DFT results

monoclinic NaNdO12P4 (P2_1/c, #14); r²SCAN; mean Bader basin volume (Na): 9.1 Å³; mean Bader basin volume (Nd): 16.2 Å³; mean Bader basin volume (P): 2.8 Å³; mean Bader basin volume (O): 16.1 Å³
Cu12GaGe3 (P4/mmm); r²SCAN; mean Bader charge (Cu): 0.01 e; mean Bader charge (Ga): 0.24 e; mean Bader charge (Ge): -0.11 e
hexagonal Ag5InMg3 (P6_3/mcm, #193); r²SCAN; plasma frequency: 5.72 eV; rms Fermi velocity: 9.97 ×10⁵ m/s; resistivity times mean free path: 16.2 ×10⁻¹⁶ Ω m²; lowest plasma frequency: 5.57 eV; highest plasma frequency: 6.01 eV; resistivity times mean free path along best axis: 14.5 ×10⁻¹⁶ Ω m²
monoclinic Cu2Pd6Sb (C2/m, #12); r²SCAN; absorption of a small sphere in water (400 to 700 nm): 22 μm²/μm³; absorption of a small sphere in water (700 to 1350 nm): 4.2 μm²/μm³
tetragonal Gd2MgTh (P4/mmm, #123); r²SCAN; interband ε2 (3 eV): 12; interband ε2 (5 eV): 4.9
monoclinic AlAu3Sc (C2/m, #12); r²SCAN; electrons per atom (filled shells, Sc 3d): 2.0; band centre from the Fermi level (filled shells, Sc 3d): -2.84 eV; electrons per atom (filled shells, Au 5d): 9.6; band centre from the Fermi level (filled shells, Au 5d): -5.32 eV; electrons per atom (filled shells, Al 3p): 2.6; band centre from the Fermi level (filled shells, Al 3p): -3.98 eV
tetragonal AlInMg14 (P4/mmm, #123); r²SCAN; bulk modulus: 42 GPa
orthorhombic MnO6PSb (Pbcn, #60); r2SCAN+U; electron mass (along c): 0.42 m_e; electron mass (along a): 0.44 m_e; electron mass (along b): 0.73 m_e
monoclinic Ba2CdPSb (P2_1/m, #11); r2SCAN+rVV10; mean Bader charge (Ba): 1.34 e; mean Bader charge (Cd): 0.13 e; mean Bader charge (Sb): -1.25 e; mean Bader charge (P): -1.55 e
orthorhombic B3C2Sc2 (Cmmm, #65); r²SCAN; electrons per atom (filled shells, Sc 3d): 1.8; band centre from the Fermi level (filled shells, Sc 3d): -3.08 eV; electrons per atom (filled shells, B 2p): 2.5; band centre from the Fermi level (filled shells, B 2p): -5.42 eV; electrons per atom (filled shells, C 2p): 3.5; band centre from the Fermi level (filled shells, C 2p): -4.93 eV
hexagonal Al3Bi3Y10 (P-62m, #189); r²SCAN; log moment slope with log volume: 7.54; hydrostatic bulk modulus: 60.5 GPa
orthorhombic B2Ir2Mg (Fddd, #70); r²SCAN; states at the Fermi level: 0.079 per eV per atom
orthorhombic B4HoRu (Pbam, #55); r²SCAN; colour CIELAB (L*): 72; colour CIELAB (a*): -1; colour CIELAB (b*): -1; colour CIELAB (C*): 2
rhombohedral Al8Cr5 (R3m, #160); r²SCAN; mean Bader charge (Cr): -0.27 e; mean Bader charge (Al): 0.17 e
orthorhombic BiLa4NSe2 (Cmcm, #63); r2SCAN+rVV10; formation energy: -1.81 eV per atom
monoclinic RhS5Y6 (C2/m, #12); r²SCAN; width of hyperbolic range: 0.00 eV; mean interband ε2 from 800 to 2500 nm: 27
rhombohedral Ca3N8Nb3Ti (R-3m, #166); r²SCAN; nearest neighbours (Ti–N): 2.09 Å; nearest neighbours (Nb–N): 2.12 Å; nearest neighbours (Ca–N): 2.40 Å
Sr3Ir4Sn4 (I-43m); r²SCAN; electrons per atom (filled shells, Ir 5d): 8.2; band centre from the Fermi level (filled shells, Ir 5d): -2.61 eV; electrons per atom (filled shells, Sn 5s): 1.5; band centre from the Fermi level (filled shells, Sn 5s): -7.82 eV; electrons per atom (filled shells, Sn 5p): 3.1; band centre from the Fermi level (filled shells, Sn 5p): -2.94 eV
Pt2CuGe (Cmcm); r²SCAN; bulk modulus: 187 GPa
tetragonal Al2Cu2NiPdTi2 (P-4m2, #115); r²SCAN; mean Bader basin volume (Ti): 9.8 Å³; mean Bader basin volume (Ni): 18.0 Å³; mean Bader basin volume (Pd): 22.1 Å³; mean Bader basin volume (Cu): 15.9 Å³; mean Bader basin volume (Al): 8.4 Å³
triclinic C24H24N2O2 (P-1, #2); r2SCAN+rVV10 shifted to the HSE06 gap; refractive index at long wavelengths: 1.78; electronic permittivity: 3.15; refractive index at 589 nm: 1.82; birefringence at long wavelengths: 0.327; birefringence at 589 nm: 0.371; Abbe number: 22
hexagonal BaIn2Pd3 (P6/mmm, #191); r²SCAN; shear modulus: 39.3 GPa; Young's modulus: 102 GPa; Poisson ratio: 0.30; density: 8.63 g/cm³; hydrostatic bulk modulus: 84.1 GPa; universal anisotropy index: 0.14
NaAuF6 (R-3); r2SCAN shifted to the HSE06 gap; onset of direct absorption at 1 per μm: 4.59 eV; calculated onset above band gap: 0.05 eV; onset of direct absorption at 10 per μm: 4.77 eV; direct absorption at 589 nm: 0.00 per μm; efficiency of an ideal solar cell 0.5 μm thick by direct absorption: 0.0 %
tetragonal MnRhTi2 (P4/mmm, #123); r²SCAN; mean Bader basin volume (Ti): 9.6 Å³; mean Bader basin volume (Mn): 16.0 Å³; mean Bader basin volume (Rh): 19.8 Å³